Within HSE, the (101) facet of Ca2Cu4Mg (space group I4/mcm) (slab thickness = 15.0 Å) is found to have a calculated band gap of 0.00 eV. Within MS1, the (010) facet of Al5Co2Cu2Ir (space group C2/m) (slab thickness = 8.0 Å) is found to have a calculated band gap of 0.00 eV. Within HSE, the (010) facet of PbSSeSn (space group Cm) (slab thickness = 8.5 Å) is found to have a calculated band gap of 1.56 eV. Within r²SCAN, the (100) facet of FeGa2Ni5 (space group I4/mmm) (slab thickness = 5.5 Å) is found to have a calculated band gap of 0.00 eV. The (11-20) facet of MgN2Ti (space group R-3m) (slab thickness = 10.5 Å) was studied in HSE, where its calculated band gap equals 1.63 eV. The (100) facet of AuCs3Ge4 (space group Pmmn) (slab thickness = 10.7 Å) was studied in HSE, where its calculated band gap equals 0.56 eV. Within HSE, NbP2 (space group C2/m) is found to have a calculated band gap of 0.00 eV. Within HSE06+D3(BJ), an atomically thin sheet of In2S3Sb2Te3 (space group Pm) (2L) is found to have a calculated band gap of 0.00 eV. Within r2SCAN+rVV10, the (110) facet of Co3Ti4W (space group P4/mmm) (slab thickness = 8.5 Å) is found to have a calculated band gap of 0.00 eV. AuGeLa (space group P-6m2) was studied in r2SCAN+SOC, where its calculated band gap equals 0.00 eV. The (11-20) facet of Ni2PtSi3 (space group R3m) (slab thickness = 7.4 Å) was studied in r²SCAN, where its calculated band gap equals 0.00 eV. Within HSE, Y3PAs2 (space group Immm) is found to have a calculated band gap of 0.00 eV.